Computed values

## Cr-Mn-Pt-Cd compound CrMnPt2Cd2 (R3m, No. 160)
PET-OMat-S (machine-learned potential) results
remark: not the ground state; without LO-TO splitting
highest phonon wavenumber at q = 0 (without LO–TO splitting): 154 cm^-1